1. gas-phase dissociative electron attachment e⁻ + SbCl2(NMe2) → SbCl2 + NMe2⁻: PBE0-D3(BJ)//ωB97X-D3(BJ) (remark: not checked against measurements) thermochemical threshold at 0 K 1.89 eV
2. sp²-bonded amorphous BN, one Ar atom, guest at the transition state, in the ring of 8 B and 8 N forming one cell's bottleneck, centered 2.03 Å from the nearest atom of the guest-free glass, with a closest Ar–B contact of 2.45 Å: r²SCAN+rVV10 (remark: the glass is a bond-switching model) net atomic charge on Ar (Bader) -0.02 e, max. glass-atom displacement 0.43 Å, host strain energy 0.79 eV
3. an O vacancy in amorphous Ga-Zn oxide (Ga:Zn = 1:2), 156-atom sample no. 5: HSE06 (relaxed in HSE06) (remark: a learned potential made the glass; not checked against measurements) effective long-range hopping barrier with the deepest site as energy zero, charge +2 1.60 eV
4. α-cristobalite SiO$_2$(101) at a surface fluorine density of 4.9 nm⁻², etch step (*O)2SiF2 + F(g) → (*O)SiF3 + *O• (F• breaking the Si-O back bond, from the Si side; once the site has reacted with 1 HF), surface area of 1.63 nm² per cell: r²SCAN+rVV10 d(Si–F) of the new bond in the product 1.57 Å
5. cluster of 5 copper atoms on the otherwise adsorbate-free (110) face of rutile TiO$_2$, minimum-energy piled-up or vertical arrangement: r²SCAN+rVV10 (remark: depends on the slab's thickness) minimum Cu–Cu distance within the cluster 2.29 Å, minimum distance to surface O atoms 1.93 Å, total Bader charge of the cluster 1.15 e, net Hirshfeld spin moment of the cluster 0.0 Bohr magnetons, cluster adhesion energy referenced to the unrelaxed gas-phase cluster in its supported shape (positive means bound) 5.05 eV
6. SiH$_3$I(ads) → SiH$_3$(ads) + I(ads) on Si-terminated C54-phase TiSi$_2$(111): harmonic transition-state theory on optB88-vdW//rev-vdW-DF2 (remark: the same calculation in rev-vdW-DF2 missed its lab check on barriers; it probably has a faster way to split) log10 of the reverse reaction rate per site in s⁻¹ at unit coverages and 300 °C 5.0, log10 of the reaction probability per gas-surface collision at 300 °C -2.4
7. C replacing O, with added F, close to the interface of the a-SiO$_2$/a-InGaZnO$_4$ heterostructure, model no. 2, in the amorphous InGaZnO$_4$, 6.6 Å away from interface 1: HISS (remark: one site in one model; includes a wider rearrangement of the stack; an unsure charge correction; not checked against measurements) reaction energy of passivation with F$_2$ as the atomic reservoir, E$_F$ at midgap of amorphous InGaZnO$_4$ (negative if exothermic) -2.22 eV, reaction energy for passivating the defect with HF and liberating 1/2 H$_2$, Fermi level at the middle of the amorphous InGaZnO$_4$ band gap (exothermic negative) 0.82 eV
8. cleavage of SiH$_3$SiHSiH$_3$* into SiH$_3$SiH* and SiH$_3$* on IrSi(011) terminated by Si (axis convention b < a < c): rev-vdW-DF2 silicon–silicon distance in the transition structure (bond being broken) 3.27 Å, abs(ν$_{imag}$) at the TS, rigid slab 104 cm^-1, transition-state net Bader charge of the adsorbate 0.58 e, ZPVE correction to the forward barrier height -0.03 eV
9. Al$_7$BN$_8$ [Cm, #8], point defect O$_{\mathrm{i}}$, ordered alloy: HSE06 nearest-neighbour O–Al distance, charge state -2 1.95 Å
10. ZnO (P63mc) with Lu on 6.25% of the Zn sites (2.6×10²¹ cm⁻³), periodic array of neutral dopants, at the undoped r2SCAN lattice, no spin-orbit coupling: LAK on r²SCAN geometries (remark: the same calculation in HSE06 missed its lab check) calculated carrier-induced bandgap shift at matched electron density (undoped host, uniform neutralising background) -0.026 eV, upward shift of the absorption onset energy (pristine host, same electron density, uniform neutralising background) 1.948 eV, optical effective mass m*$_{opt}$ of the dopant-free host with as many extra electrons and a uniform neutralizing background 0.579 m_0, unscreened plasma energy E$_p$ of the undoped host with an equal conduction-electron density on a uniform positive background 2.51 eV
11. Si(110) with a full top-site H termination (one H per top Si atom) after adsorbing 2.4 HCl per nm², surface area of 1.25 nm² per cell: r²SCAN+rVV10 (remark: a rebuilt layer, which a real surface needn't reach; from a provisional projection) mean Cl-Si ICOHP for added Cl bonded to 1 Si -6.95 eV, average covalent bond order ICOBI between Cl and Si for newly added Cl bonded to 1 Si 0.88
12. Ge(100)-(2×1), with one H on each dimer atom, band of the antisymmetric C-H stretch of CH3 bonded to N (6 modes per cell) at the reacting site after the step Ge-H* + Hf(NEtMe)4 → Ge-Hf(NEtMe)3* + HNEtMe, 1.3 nm² cell: PBEsol (remark: not checked against measurements; the product may have lower forms; rough, from few k-points) infrared intensity per cell, sum of the two in-plane polarizations 450 km/mol
13. bare GaAs(110), band of the Hf-Cl stretch of Cl bonded to Hf (the higher in wavenumber of 2 such; one mode per cell) at the reacting site after the step HfCl4 → HfCl3* + Cl*, in-plane cell area of 1.4 nm²: r²SCAN+rVV10 (remark: the product may have lower forms) ⟨d⟩ of the stretching bonds 2.285 Å, Cartesian interatomic force constant along the bond 17.6 eV/Å²
14. amorphous In-Ga-Zn oxide (In:Ga:Zn = 1:1:2), Zn atom (bonded to 5 O at 1.99 to 2.18 Å), defect-free, quenched sample 3: r²SCAN with semicore states (remark: such values missed their lab check; a learned potential made the glass) nuclear quadrupole coupling constant C_Q of ⁶⁷Zn 24.1 MHz
15. bilayer van der Waals heterostructure of CdBr$_2$ on InSe with parallel AbbA CaB stacking, registry given bottom first, anions in caps, strained to a shared lattice constant a: r²SCAN+rVV10 (remark: not checked against measurements) valence band edge vs. the vacuum level above the top surface (at 0.26 of the way along Γ→K) -6.175 eV, proportion of the valence-band-edge state localised in layer 1 from the bottom 95 %, proportion of the valence-band-edge state localised in layer 2 from the bottom 5 %, conduction band minimum at Γ relative to the top vacuum level -4.181 eV, wavefunction weight on layer 1 from the bottom at the conduction band edge E$_c$ 81 %, wavefunction weight on layer 2 from the bottom at the conduction band edge E$_c$ 19 %
16. clean Cu$_2$O(111), ordered monolayer of the amine C10H6F17N (R-NH2 → RNH2*, R = 1H,1H,2H,2H-perfluorodecyl), 1.61 molecules per square nanometre, with 1 in the computational cell: optB88-vdW on rev-vdW-DF2 geometries (remark: this kind of calculation missed its lab check; such changes were mostly too negative; a non-stoichiometric surface may be more stable; includes a rearrangement of the surface; the reference surface relaxed to a lower form) coating-induced vacuum level shift without band bending -0.97 eV
17. bare W(110), reaction MoO2(acac)2 → MoO(acac)2* + O* (MoO2(acac)2 = bis(acetylacetonato)dioxomolybdenum), 1.48 nm² cell, gas at 10 Pa: transition-state theory on optB88-vdW//r²SCAN+rVV10 (remark: r2SCAN+rVV10 missed its lab check on sticking probabilities; a higher saddle may lie on the way; a structure isn't fully relaxed; other bonds change too; the adsorbed molecule has a nearly broken bond; the saddle may be that of another motion; with estimated vibrations) log10 of net reaction events per site per second at 150 °C, disregarding competing reactions 4.2, log10 of net reaction events per site per second at 250 °C, disregarding competing reactions 4.1, log10 of net reaction events per site per second at 350 °C, disregarding competing reactions 4.1, log10 of net reaction events per site per second at 450 °C, disregarding competing reactions 3.9
18. gaseous (diethylamino)silane (SiH3(NEt2)), N atom (bonded to 2 C and Si), isolated molecule: HSE06 ΔSCF on r²SCAN+rVV10 geometries vacuum-referenced N 1s core-level binding energy calibrated against one experimental peak 403.99 eV, ΔBE(N 1s) vs. gas-phase NH$_3$ (reference N bonded to 3 H) -1.53 eV
19. elementary step WOI$_3$* + * → WOI$_2$* + I* on tetragonal WSi$_2$(112) with Si termination: harmonic transition-state theory on r²SCAN+rVV10//rev-vdW-DF2 (remark: the same calculation in rev-vdW-DF2 missed its lab check on barriers; the surface itself rearranges) log10 of the forward rate constant in s⁻¹ at 200 °C 12.4, log10 of the forward rate constant in s⁻¹ at 300 °C 12.4, log10 of the forward rate constant in s⁻¹ at 400 °C 12.3, log10 of the reverse reaction rate per site in s⁻¹ at unit coverages and 300 °C 6.8
20. inverse spinel Zn$_2$SnO$_4$ [P4$_1$22, #91], point defect Cl$_{\mathrm{i}}$: DD-RSH-CAM (remark: a lower state may be missing; a further charge may be stable; this method missed its lab check) minimum stable charge state -1 e
21. α-Al$_2$O$_3$ [R$\bar{3}$c, #167], Mg$_{\mathrm{Al}}$-H$_{\mathrm{i}}$ pair, charge +2, spin 1, about C1 symmetry, nucleus: Al with 6 O at 1.83 to 2.01 Å, 1.99 Å from the atom with the most spin: HSE06 e²qQ/h of ²⁷Al 5.54 MHz, quadrupolar asymmetry parameter η$_Q$ 0.23, integrated spin magnetization in the atom's Voronoi volume -0.010 electrons, s-orbital spin population in the atom's PAW sphere -0.003 electrons, p-orbital spin population in the atom's PAW sphere -0.006 electrons, d-orbital spin population in the atom's PAW sphere -0.003 electrons
22. polar orthorhombic HfO$_2$ [Pca2$_1$, #29], C$_{\mathrm{O}}$-C$_{\mathrm{O}}$ pair, most stable configuration of each charge state: DD-r²SCAN (remark: not checked against measurements) E(1+/0) - E$_{VBM}$ 3.93 eV, d(E$_T$ − E$_V$)/dp, +1/0 level -3 meV/GPa, d[E$_C$ − ε(+1/0)]/dP 15 meV/GPa
23. bare (10$\bar{1}$0) surface of wurtzite ZnO, reaction Zn* + BCl3(g) → [1 B in Zn's place, with 1 Cl adsorbed]* + ZnCl2(g) at a top Zn atom (originally bonded to 3 O), surface area of 1.34 nm² per cell: ωB97M-V//r²SCAN+rVV10 (remark: not checked against measurements) energy change of the conversion reaction -3.24 eV
24. amorphous indium gallium oxide with an atomic In:Ga ratio of 3:1, O atom (bonded to 4 In; 2.83 Å from the defect) at an O vacancy (charge 0; the missing O was bonded to 2 In and 1 Ga; nearest metals Ga at 1.6 Å, In at 2.0 Å, In at 2.6 Å, In at 2.9 Å and In at 3.7 Å): HSE06 on r²SCAN geometries (remark: such values missed their lab check; a learned potential made the glass) ¹⁷O NMR quadrupolar coupling parameter C_Q -2.21 MHz